Computed values

Formula & Case & Theory & Remark & Result \\
\hline
a-In-Ga-O (cation ratio In:Ga = 3:1) & O atom (bonded to 2 In and 1 Ga; 3.14 Å from the defect) at an O vacancy (charge +2; the missing O was bonded to 3 In; nearest metals In at 2.4 Å, In at 2.6 Å, In at 2.8 Å, In at 2.8 Å and Ga at 2.9 Å) & r²SCAN & such values missed their lab check; a learned potential made the glass & ¹⁷O quadrupolar coupling constant C_Q 6.29 MHz; EFG asymmetry parameter η 0.24 \\
amorphous Ga2O3 (a-Ga2O3) & O atom (bonded to 2 Ga at 1.81 to 1.83 Å), pristine structure from quench run 5 & r²SCAN & such values missed their lab check; a learned potential made the glass; the sign means little, as η is near 1 & ¹⁷O quadrupolar coupling constant C_Q 4.87 MHz; EFG asymmetry parameter η 0.92 \\
amorphous In-Ga-Zn oxide (In:Ga:Zn = 10:1:1) & O atom (bonded to 3 In at 2.14 to 2.21 Å), defect-free, quenched sample 7 & HSE06 on r2SCAN geometries & such values missed their lab check; a learned potential made the glass & ¹⁷O quadrupolar coupling constant C_Q 2.47 MHz \\
a-In-Zn-O (cation ratio In:Zn = 5:1) & O atom (bonded to 3 In and 1 Zn; 2.98 Å from the defect) at an O vacancy holding two H (charge 0; as two H on metals; the missing O was bonded to 3 In; nearest metals In at 2.0 Å, In at 2.1 Å, In at 2.2 Å, In at 3.3 Å and Zn at 3.3 Å) & LAK on r2SCAN geometries & such values missed their lab check; a learned potential made the glass & ¹⁷O quadrupolar coupling constant C_Q -2.09 MHz \\
a-In-Ga-O (cation ratio In:Ga = 1:1) & O atom (bonded to 1 In and 2 Ga at 1.79 to 2.16 Å), pristine structure from quench run 8 & HSE06 on r2SCAN geometries & such values missed their lab check; a learned potential made the glass & ¹⁷O quadrupolar coupling constant C_Q 6.01 MHz \\
a-Ga-Zn-O (cation ratio Ga:Zn = 1:5) & O atom (bonded to 4 Zn; 3.88 Å from the defect) at interstitial H (charge -1; as a hydroxyl; nearest metals Zn at 2.4 Å, Ga at 2.4 Å, Zn at 2.5 Å, Zn at 2.7 Å and Zn at 2.7 Å) & LAK on r2SCAN geometries & such values missed their lab check; a learned potential made the glass; metals trap two of the electrons, and in HSE06 such forms are almost never as stable as charge +1; includes a lasting rearrangement of the glass & ¹⁷O quadrupolar coupling constant C_Q 1.56 MHz \\
amorphous In-Ga oxide (In:Ga = 1:2) & O atom (bonded to 1 In and 3 Ga; 3.06 Å from the defect) at an O vacancy holding one H (charge +1; as H on metal; the missing O was bonded to 2 In and 1 Ga; nearest metals Ga at 1.7 Å, In at 2.1 Å, In at 2.3 Å, Ga at 3.4 Å and Ga at 3.5 Å) & LAK on r2SCAN geometries & such values missed their lab check; a learned potential made the glass & ¹⁷O quadrupolar coupling constant C_Q 2.80 MHz \\
amorphous In-Ga-Zn oxide (In:Ga:Zn = 3:2:1) & O atom (neighbours Ga at 1.89 Å (which has 5 O), Ga at 1.96 Å (5 O), In at 2.33 Å (5 O), In at 2.64 Å (6 O); 2.73 Å from the defect) at interstitial H (charge -1; as H on metal; nearest metals In at 1.9 Å, In at 2.2 Å, In at 2.7 Å, In at 2.8 Å and Ga at 2.9 Å) & r²SCAN & such values missed their lab check; a learned potential made the glass; usually not the lowest form at this charge & ¹⁷O quadrupolar coupling constant C_Q 3.59 MHz; EFG asymmetry parameter η 0.48 \\
amorphous Ga-Zn oxide (Ga:Zn = 1:2) & O atom (bonded to 2 Ga and 1 Zn; 3.54 Å from the defect) at interstitial H (charge -1; as a hydroxyl; nearest metals Zn at 2.5 Å, Zn at 2.6 Å, Ga at 2.7 Å, Zn at 2.7 Å and Ga at 2.7 Å) & LAK on r2SCAN geometries & such values missed their lab check; a learned potential made the glass; metals trap two of the electrons, and in HSE06 such forms are almost never as stable as charge +1; includes a lasting rearrangement of the glass & ¹⁷O quadrupolar coupling constant C_Q 4.62 MHz \\
a-In-Ga-O (cation ratio In:Ga = 2:1) & O atom (bonded to 2 In and 1 Ga at 1.84 to 2.14 Å), pristine structure from quench run 7 & HSE06 on r2SCAN geometries & such values missed their lab check; a learned potential made the glass & ¹⁷O quadrupolar coupling constant C_Q 5.84 MHz \\
a-In-Zn-O (cation ratio In:Zn = 1:1) & O atom (bonded to 2 In and 1 Zn; to 3 In and 1 Zn without the defect; 3.25 Å from the defect) at an O vacancy with one H 2.3 Å away (charge -1; as H on metal; the missing O was bonded to 1 In and 3 Zn; the metals nearest to the vacant site are In at 1.9 Å, Zn at 2.0 Å, Zn at 2.2 Å, Zn at 2.2 Å and In at 3.0 Å) & r²SCAN & such values missed their lab check; a learned potential made the glass; it may ionize in a larger cell; metals trap two of the electrons, and in HSE06 such forms are almost never as stable as charge +1 & ¹⁷O quadrupolar coupling constant C_Q 4.13 MHz; EFG asymmetry parameter η 0.66 \\
a-In-Zn-O (cation ratio In:Zn = 1:2) & O atom (bonded to 2 In and 2 Zn; 3.50 Å from the defect) at an O vacancy (charge 0; the missing O was bonded to 3 In and 2 Zn; nearest metals Zn at 1.6 Å, In at 1.9 Å, In at 2.4 Å, Zn at 2.4 Å and In at 2.7 Å) & HSE06 on r2SCAN geometries & such values missed their lab check; a learned potential made the glass; includes a lasting rearrangement of the glass & ¹⁷O quadrupolar coupling constant C_Q -1.17 MHz \\
amorphous multicomponent oxide with In, Ga and Zn cations in a mole ratio of 4:1:1 & O atom (bonded to 1 In, 1 Ga and 1 Zn; 2.71 Å from the defect) at an O vacancy holding one H (charge -1; as H on metal; the missing O was bonded to 2 In, 1 Ga and 1 Zn; nearest metals In at 1.7 Å, Ga at 1.8 Å, Zn at 2.3 Å, In at 2.5 Å and Zn at 3.8 Å) & HSE06 on r2SCAN geometries & such values missed their lab check; a learned potential made the glass; metals trap two of the electrons, and in HSE06 such forms are almost never as stable as charge +1 & ¹⁷O quadrupolar coupling constant C_Q 3.59 MHz \\
a-In-Ga-O (cation ratio In:Ga = 1:5) & O atom (bonded to 1 In and 2 Ga at 1.84 to 2.20 Å), pristine structure from quench run 5 & HSE06 on r2SCAN geometries & such values missed their lab check; a learned potential made the glass & ¹⁷O quadrupolar coupling constant C_Q 6.52 MHz \\
amorphous InGaZnO4 generated with a cooling rate of 270 K/ps & O atom (bonded to 1 Ga and 3 Zn; 3.22 Å from the defect) at an O vacancy with one H 3.6 Å away (charge -1; as H on metal; the missing O was bonded to 2 In and 1 Ga; the metals nearest to the vacant site are Zn at 1.5 Å, In at 1.9 Å, Zn at 2.1 Å, Zn at 2.6 Å and Ga at 3.0 Å) & r²SCAN & such values missed their lab check; a learned potential made the glass; metals trap two of the electrons, and in HSE06 such forms are almost never as stable as charge +1; includes a lasting rearrangement of the glass & ¹⁷O quadrupolar coupling constant C_Q -2.32 MHz; EFG asymmetry parameter η 0.31 \\
amorphous In-Ga-Zn oxide (In:Ga:Zn = 2:1:2) & O atom (bonded to 1 In and 2 Zn; 3.78 Å from the defect) at an O vacancy holding one H (charge -1; as H on metal; the missing O was bonded to 1 In, 1 Ga and 1 Zn; nearest metals Ga at 1.8 Å, Zn at 1.9 Å, Zn at 2.5 Å, In at 2.7 Å and Ga at 3.6 Å) & LAK on r2SCAN geometries & such values missed their lab check; a learned potential made the glass; it may ionize in a larger cell; metals trap two of the electrons, and in HSE06 such forms are almost never as stable as charge +1 & ¹⁷O quadrupolar coupling constant C_Q 5.15 MHz \\
amorphous multicomponent oxide with In, Ga and Zn cations in a mole ratio of 1:3:2 & O atom (bonded to 1 In, 1 Ga and 1 Zn; 2.86 Å from the defect) at an O vacancy (charge 0; the missing O was bonded to 2 Ga and 1 Zn; nearest metals Ga at 1.5 Å, Ga at 1.6 Å, Zn at 1.9 Å, Ga at 3.5 Å and Zn at 3.5 Å) & LAK on r2SCAN geometries & such values missed their lab check; a learned potential made the glass & ¹⁷O quadrupolar coupling constant C_Q -2.98 MHz \\
amorphous Ga-Zn oxide (Ga:Zn = 5:1) & O atom (bonded to 3 Ga at 1.82 to 1.91 Å), defect-free, quenched sample 5 & r²SCAN & such values missed their lab check; a learned potential made the glass & ¹⁷O quadrupolar coupling constant C_Q 6.11 MHz; EFG asymmetry parameter η 0.23 \\
amorphous multicomponent oxide with In, Ga and Zn cations in a mole ratio of 2:3:1 & O atom (bonded to 2 In, 1 Ga and 1 Zn; 2.56 Å from the defect) at an O vacancy with one H 5.5 Å away (charge +1; as H on metal; the missing O was bonded to 1 In and 2 Ga; the metals nearest to the vacant site are Ga at 1.8 Å, Ga at 2.1 Å, In at 2.3 Å, Ga at 2.8 Å and Ga at 3.3 Å) & r²SCAN & such values missed their lab check; a learned potential made the glass & ¹⁷O quadrupolar coupling constant C_Q 1.75 MHz; EFG asymmetry parameter η 0.89 \\
amorphous In2O3 (a-In2O3) & O atom (bonded to 3 In; 3.08 Å from the defect) at two interstitial H from a split H2 (charge 0; as one H on metal and a hydroxyl; the metals nearest to either H are In at 1.7 Å, In at 2.7 Å, In at 2.8 Å, In at 2.9 Å and In at 3.2 Å) & HSE06 on r2SCAN geometries & such values missed their lab check; a learned potential made the glass; includes a lasting rearrangement of the glass & ¹⁷O quadrupolar coupling constant C_Q 6.06 MHz \\
amorphous multicomponent oxide with In, Ga and Zn cations in a mole ratio of 5:1:3 & O atom (bonded to 2 In, 1 Ga and 1 Zn; 2.57 Å from the defect) at an O vacancy with one H 3.8 Å away (charge -1; as H on metal; the missing O was bonded to 1 Ga and 2 Zn; the metals nearest to the vacant site are In at 1.6 Å, In at 1.8 Å, Zn at 1.9 Å, Zn at 3.5 Å and In at 3.6 Å) & LAK on r2SCAN geometries & such values missed their lab check; a learned potential made the glass; it may ionize in a larger cell; metals trap two of the electrons, and in HSE06 such forms are almost never as stable as charge +1 & ¹⁷O quadrupolar coupling constant C_Q 2.22 MHz \\
amorphous multicomponent oxide with In, Ga and Zn cations in a mole ratio of 2:1:1 & O atom (bonded to 2 In and 2 Zn; 3.28 Å from the defect) at interstitial H (charge -1; as H on metal; nearest metals In at 1.8 Å, In at 2.7 Å, Zn at 2.8 Å, Zn at 2.9 Å and Zn at 3.5 Å) & LAK on r2SCAN geometries & such values missed their lab check; a learned potential made the glass; usually not the lowest form at this charge & ¹⁷O quadrupolar coupling constant C_Q 4.00 MHz \\
a-Ga-Zn-O (cation ratio Ga:Zn = 2:1) & O atom (bonded to 2 Ga and 1 Zn at 1.84 to 2.10 Å) (the higher in coupling of 2 such), pristine structure from quench run 6 & r²SCAN & such values missed their lab check; a learned potential made the glass & ¹⁷O quadrupolar coupling constant C_Q 4.40 MHz; EFG asymmetry parameter η 0.60 \\
amorphous multicomponent oxide with In, Ga and Zn cations in a mole ratio of 1:1:2 & O atom (bonded to 1 In, 1 Ga and 1 Zn; to 1 In, 1 Ga and 2 Zn without the defect; 3.46 Å from the defect) at an O vacancy (charge +2; the missing O was bonded to 1 In and 2 Ga; nearest metals Ga at 1.8 Å, In at 2.4 Å, Ga at 2.7 Å, Ga at 3.2 Å and In at 3.6 Å) & HSE06 on r2SCAN geometries & such values missed their lab check; a learned potential made the glass & ¹⁷O quadrupolar coupling constant C_Q 5.64 MHz \\
amorphous multicomponent oxide with In, Ga and Zn cations in a mole ratio of 1:1:4 & O atom (of a hydroxyl; neighbours Ga at 1.87 Å (which has 4 O), Ga at 1.94 Å (5 O); H at 0.990 Å; 0.99 Å from the defect) at interstitial H (charge +1; as a hydroxyl; nearest metals Zn at 2.3 Å, Ga at 2.4 Å, Zn at 2.5 Å, Ga at 2.6 Å and Zn at 3.1 Å) & HSE06 on r2SCAN geometries & such values missed their lab check; a learned potential made the glass; includes a lasting rearrangement of the glass & ¹⁷O quadrupolar coupling constant C_Q 7.51 MHz; EFG asymmetry parameter η 0.58 \\
a-In-Zn-O (cation ratio In:Zn = 1:5) & O atom (bonded to 1 In and 3 Zn; 3.21 Å from the defect) at interstitial H (charge -1; as a hydroxyl; nearest metals Zn at 2.5 Å, Zn at 2.5 Å, Zn at 2.5 Å, Zn at 2.6 Å and Zn at 3.1 Å) & r²SCAN & such values missed their lab check; a learned potential made the glass; it may ionize in a larger cell; metals trap two of the electrons, and in HSE06 such forms are almost never as stable as charge +1 & ¹⁷O quadrupolar coupling constant C_Q 2.37 MHz; EFG asymmetry parameter η 0.49 \\